AuRbSe [Cmcm, No. 63], +4.5% shear strain between [001] and [010] / PBE / direction-averaged optical dielectric constant 4.426 / static refractive index n(0) averaged over directions 2.104
Hf7CN6 [R-3m, No. 166], -1% biaxial strain in the (0001) plane / PET-OMat-S (machine-learned potential) / cell volume per atom 11.7 Å3/atom
Zr2LaRbO6 [Amm2, No. 38], +0.8% biaxial strain in the (001) plane / PBE / calculated min. direct gap 3.539 eV
W2MoGeSi5 [Cm] / SevenNet-0 (machine-learned potential) / G_VRH 59.22 GPa / VRH Young's modulus 161.9 GPa / isotropic Poisson ratio (VRH) 0.367 / vL (polycrystal) 5.617 km/s / shear sound speed (polycrystalline) 2.573 km/s / Debye temperature ΘD from the average sound velocity 358.6 K
CsLi2Cl3 [Cmcm] / PBEsol / average electron effective mass 0.43 m_e
stannite copper manganese tin sulfide [I-42m, No. 121], +1.5% uniaxial strain along [100] / PBE (remark: doubtful) / strain averaged over the two transverse directions -0.564 %
ordered ZnS0.75Se0.25 [Pm, No. 6] / PBEsol (remark: without LO-TO splitting) / maximum zone-center phonon frequency (no LO-TO splitting) 329 1/cm
BiAgNi3 [P-6m2, No. 187] / AM05 (remark: doubtful: it includes the strain energy of another functional's geometry) / E_form 0.34 eV/atom
MnZrO3 [R3c], -2% biaxial strain in the (0001) plane / r2SCAN (remark: doubtful) / average electron effective mass 1.79 m_e
ordered Cd0.25Mg0.75O [P3m1, No. 156] / PET-OMat-S (machine-learned potential) / G_VRH 39.74 GPa / VRH Young's modulus 105.9 GPa / elastic stiffness coefficient c11 157.6 GPa / elastic stiffness coefficient c12 76.52 GPa / elastic stiffness coefficient c13 79.66 GPa / elastic stiffness coefficient c33 163.3 GPa
Hf3Ta5C8 [R-3m, No. 166], on the lattice of Ta5Nb3C8 / PBEsol / average nearest-neighbour interatomic distance 2.212 Å / ⟨d⟩ from the Hf site to its 6 NNs 2.253 Å
CSi3 [Imm2] / MS2 / calculated bandgap 0.00 eV